Computed values

4H-SiC [P63mc], Zr on C's site, 4H polytype, quasi-cubic (k) C site, charge +2, Zr relaxed off the site, no free-carrier scattering, 1e20 defects/cm³, averaged over directions by PBEsol (partly with r2SCAN force constants) + T-matrix and Boltzmann transport (remark: the same calculation in r2SCAN missed its lab check on dopants that give free carriers; from a small supercell, whose images affect the defect strongly) -> LTC at room temperature with the defect modelled solely by its mass difference ΔM 168 W m-1 K-1